Calculated properties

1. MnCo5Ge3 in P63/mcm, point defect Ni_{Co} (11-fold site), 1-in-20 replacement: BEEF-vdW (remark: not the ground state; doubtful: it includes the strain energy of another functional's geometry) substitution energy -0.01 eV
2. SnGeSSe3 in Cm, 2D form, 1 monolayer: rVV10 (remark: doubtful: the gap is so narrow that the bands may be crossed or inverted) calculated band gap 0.11 eV
3. CaFeIrP2 in I-4m2, (100) surface, 3.9 Å thick layer: PET-OMat-S (machine-learned potential) (remark: doubtful: the cells may differ in a second way, such as a distortion that only some of them made, so their differences needn't come from the stated change) surface energy 1.27 J/m2
4. NaTiS2, (11-20) film, about 10 Å thick, with K for the outermost Na: DFT-PBEsol calculated band gap 0.00 eV
5. Hf2ZrS4Se2, Nb substituting for Zr in a sheet, 1 in 4: r2SCAN+rVV10 ionization energy 5.68 eV
6. BaSrPdAl in R3m, (11-20) surface, 11.0 Å thick layer: DFT-r2SCAN mean distance to the nearest neighbour 2.857 Å, distance between the film's outermost nuclei 9.483 Å, shortest distance between two atoms 2.436 Å
7. AgInSe2 in R-3m, Mg substituting for Ag, 1 in 7: DFT-r2SCAN lattice constant a 3.972 Å, lattice constant c 19.78 Å, mean distance from the doped site to its 6 nearest neighbours 2.794 Å, change in volume per atom -0.157 %
8. Ba3Cu4Sb4 in P-1, point defect Au_{Cu} (3-fold site), 1-in-12 replacement: DFT-PBEsol lattice constant a 4.561 Å, lattice constant b 4.728 Å, lattice constant c 13.55 Å, mean distance from the doped site to its 3 nearest neighbours 2.698 Å, change in volume per atom 0.788 %
9. CaZrO3 in I4/mcm: DFT-HSE06 calculated band gap 5.42 eV
10. TiSnSe4 in P-3m1, point defect Al_{Sn}, 1-in-6 replacement: DFT (LDA) (remark: doubtful: it includes the strain energy of another functional's geometry) substitution energy -1.00 eV
11. SrPdRuGe2 in I-4m2, neutral Ru vacancy, 25-atom cell: DFT-HSE06 density of states within about 0.4 eV of the Fermi level 0.285 states/eV per atom
12. LaYP2 in R-3m: r2SCAN+SOC (remark: doubtful: it includes the strain energy of another functional's geometry) energy of formation -1.84 eV/atom
13. IrRhGe4 in Fddd: DFT-r2SCAN density of states within about 0.4 eV of the Fermi level 0.372 states/eV per atom
14. TiRuIrAl, (110)-oriented film, t ≈ 11 Å, outermost Al atoms replaced with In: HISS calculated band gap 0.00 eV
15. VFe5Pd2 in I4/mmm: DFT-PBEsol (remark: doubtful) lattice constant a 3.876 Å, lattice constant c 12.98 Å, density 9.242 g/cm³, mean distance to the nearest neighbour 2.478 Å, mean distance from V to its 12 nearest neighbours 2.531 Å
16. La2Ir2Cu in Immm, (100) surface, 4.3 Å thick layer: DFT-PBEsol work function 2.75 eV
17. NbV2 in P63/mmc, (10-10) surface, 4.4 Å film: DFT-HSE06 (remark: doubtful: it includes the strain energy of another functional's geometry) surface energy 2.93 J/m2
18. Zr6RuTe2 in P31m, neutral point defect V_{Zr} (13-fold site), 27-site supercell, all Δμ = 0 relative to the elemental phases: DFT-r2SCAN defect formation energy 1.76 eV
19. NaFeF3 in Pnma, (001) surface, 8.1 Å film: WC work function 3.36 eV
20. WIr, (110)-oriented film, around 8 Å thick, {100} surface in the parent cubic setting, substitutional Pt on the outermost Ir sites: WC density of states within about 0.2 eV of the Fermi level 0.682 states/eV per atom
21. Mn2Ag2AlS6 in C2/m, (010) surface, 5.1 Å film: DFT-PBEsol surface energy 0.65 J/m2
22. Mo2InGaO8 in C2: DFT-r2SCAN (remark: doubtful: the cell and its end members may not have kept one structure) energy of mixing from MoInO4 and MoGaO4 in the C2/c structure 26.77 meV/atom
23. Au4Sn3Sb in Pmm2: MS0 calculated band gap 0.00 eV
24. NaAcPb2Se2S2 in Imm2: DFT-PBEsol hole mass (harmonic mean over directions) 0.313 m_e, energy of mixing from NaAcPb2S4 and NaAcPb2Se4 in the I-4m2 structure 7.027 meV/atom